Computed values

According to RPBE, ferroelectric sodium nitrite (remark: the highest of several in any direction) has a LO phonon at Γ of 1298 cm⁻¹.
At the RPBE level, KPb2Cl5 (P21/c) (remark: the highest of several in any direction) shows a LO phonon at Γ of 213 cm⁻¹.
At the PBE0 level, monoclinic gallium telluride (remark: the highest of several in any direction) shows a LO phonon at Γ of 277 cm⁻¹.
According to r2SCAN+D3, YbTe (Fm-3m) (remark: the same as its TO mode, since it is a metal in this method) has a LO phonon at Γ of 123 cm⁻¹. When it is measured, the zone-centre LO phonon is 145 cm⁻¹ (IR).
According to HSE06+D3, chalcopyrite copper gallium sulfide (remark: the highest of several in any direction) has a LO phonon at Γ of 415 cm⁻¹.
At the BLYP level, orthorhombic yttrium orthoferrite (remark: the highest of several in any direction) shows a LO phonon at Γ of 530 cm⁻¹.
According to revPBE+D3, potassium thioantimonate (K3SbS4) (Cmc21, No. 36) (remark: the highest of several in any direction) has a LO phonon at Γ of 375 cm⁻¹.
At the HSEsol level, delafossite LaCuO2 (remark: the highest of several in any direction) shows a LO phonon at Γ of 720 cm⁻¹.